Simulation summary

double perovskite TaInSr2O6, Mg_In, in the growth regime where the defect forms most readily by r2SCAN with HSE06 band edges -> formation energy with Fermi level at valence band top (charge 0) 1.30 eV
Ruddlesden-Popper ZrBa2O4 in I4/mmm, Ni_Zr, in the growth regime where the defect forms most readily by r2SCAN with HSE06 band edges (remark: further charges may be stable) -> formation energy with Fermi level at valence band top (charge 0) 0.89 eV
cubic barium fluoride, La_Ba, in the growth regime where the defect forms most readily by r2SCAN with HSE06 band edges (remark: further charges may be stable) -> formation energy with Fermi level at valence band top (charge +1) -7.24 eV
Bi2TeO6 in P21/c, C_O, position 4e, fractional coordinates 0.31, 0.15, 0.01, with the crystal's decomposition phases as atomic reservoirs by r2SCAN with HSE06 band edges -> formation energy with Fermi level at valence band top (charge +4) -2.10 eV, formation energy with Fermi level at valence band top (charge +3) 0.47 eV
GaIn2F5 in C2/c, Mg_Ga, in the growth regime where the defect forms most readily by r2SCAN+rVV10 with HSE06 band edges (remark: further charges may be stable) -> formation energy with Fermi level at valence band top (charge 0) 1.00 eV
InBa2O3F in P4/nmm, O_F, in the growth regime where the defect forms most readily by r2SCAN with HSE06 band edges -> formation energy with Fermi level at valence band top (charge 0) 0.50 eV
inverse spinel magnesium gallate in Imma, Fe_Mg, in the growth regime where the defect forms most readily by r2SCAN with HSE06 band edges -> formation energy with Fermi level at valence band top (charge 0) 0.44 eV
Sc2W3O12 in Pbcn, Sc on W's site, site 8d at 0.14 0.4 0.38, in the growth that favours it most by r2SCAN with HSE06 band edges (remark: further charges may be stable) -> formation energy with Fermi level at valence band top (charge +1) 3.88 eV, formation energy with Fermi level at valence band top (charge 0) 5.97 eV, formation energy with Fermi level at valence band top (charge -1) 9.08 eV, formation energy with Fermi level at valence band top (charge -2) 12.35 eV, formation energy with Fermi level at valence band top (charge -3) 15.51 eV
strontium hydroxide in Pnma, Sr_i, in the growth regime where the defect forms most readily by r2SCAN with HSE06 band edges (remark: further charges may be stable) -> formation energy with Fermi level at valence band top (charge +1) 0.35 eV
C20H10F2N2O2 in P-1, S_F, at the chemical potentials of the host's decomposition phases by r2SCAN+rVV10 with HSE06 band edges -> formation energy with Fermi level at valence band top (charge 0) 0.38 eV
BaGeSi3O9 in P-6c2, La_Ba, in the growth regime where the defect forms most readily by r2SCAN with HSE06 band edges (remark: further charges may be stable) -> formation energy with Fermi level at valence band top (charge +1) -2.30 eV, formation energy with Fermi level at valence band top (charge 0) 2.69 eV, formation energy with Fermi level at valence band top (charge -1) 7.58 eV
ScInO3 in R-3, Cl on O's site, in the growth that favours it most by r2SCAN with HSE06 band edges -> formation energy with Fermi level at valence band top (charge +1) -1.11 eV
MgCu2SiSeS3 in Cm, Mn_Mg, in the growth regime where the defect forms most readily by r2SCAN with HSE06 band edges -> formation energy with Fermi level at valence band top (charge 0) -0.02 eV
TiZrCa2Si2O10 in P-1, Mn_Zr, in the growth regime where the defect forms most readily by r2SCAN with HSE06 band edges (remark: further charges may be stable) -> formation energy with Fermi level at valence band top (charge +3) -1.24 eV, formation energy with Fermi level at valence band top (charge +2) -1.36 eV, formation energy with Fermi level at valence band top (charge +1) -0.73 eV, formation energy with Fermi level at valence band top (charge 0) 0.54 eV, formation energy with Fermi level at valence band top (charge -1) 3.45 eV
Al5C3N in P63/mmc, N_C, Wyckoff position 4f (1/3, 2/3, 0.14), most favorable growth conditions for the defect by r2SCAN with HSE06 band edges (remark: further charges may be stable) -> formation energy with Fermi level at valence band top (charge +1) -1.53 eV, formation energy with Fermi level at valence band top (charge 0) 0.77 eV
AgVO3·H2O in Pnma, W_V, in the growth regime where the defect forms most readily by r2SCAN+rVV10 with HSE06 band edges (remark: further charges may be stable) -> formation energy with Fermi level at valence band top (charge +1) -0.97 eV
ferroelectric orthorhombic hafnium oxide, Be_Hf, in the growth regime where the defect forms most readily by r2SCAN with HSE06 band edges (remark: further charges may be stable) -> formation energy with Fermi level at valence band top (charge 0) 4.16 eV, formation energy with Fermi level at valence band top (charge -2) 7.09 eV
SnTiBa2O6 in Fm-3m, Nb_Ti, in the growth regime where the defect forms most readily by r2SCAN with HSE06 band edges (remark: further charges may be stable) -> formation energy with Fermi level at valence band top (charge +1) -2.99 eV
CaSc2O4 in Cmcm, Fe on Sc's site, in the growth that favours it most by r2SCAN with HSE06 band edges -> formation energy with Fermi level at valence band top (charge +2) -1.96 eV, formation energy with Fermi level at valence band top (charge +1) -1.00 eV
Sc2WO6 in P42/mnm, Nb on W's site, in the growth that favours it most by r2SCAN with HSE06 band edges (remark: further charges may be stable) -> formation energy with Fermi level at valence band top (charge -1) 2.50 eV
BaHfP2O8 in C2/m, Al_Hf, in the growth regime where the defect forms most readily by r2SCAN with HSE06 band edges (remark: further charges may be stable) -> formation energy with Fermi level at valence band top (charge 0) 1.19 eV, formation energy with Fermi level at valence band top (charge -1) 3.04 eV
TiBa2Si2O8 in P4bm, O_i, in the growth regime where the defect forms most readily by r2SCAN with HSE06 band edges -> formation energy with Fermi level at valence band top (charge +1) 0.22 eV
Ba2BO3Br in P-3m1, La_Ba, Wyckoff position 2d (1/3, 2/3, 0.07), most favorable growth conditions for the defect by r2SCAN with HSE06 band edges (remark: further charges may be stable) -> formation energy with Fermi level at valence band top (charge +1) -2.88 eV
Nb3CuO8 in P21/c, C_O, Wyckoff 4e, fractional coordinates (0.35, 0.6, 0.54), defect formation energy minimized over allowed chemical potentials by r2SCAN with HSE06 band edges (remark: further charges may be stable) -> formation energy with Fermi level at valence band top (charge 0) 6.75 eV, formation energy with Fermi level at valence band top (charge -2) 7.62 eV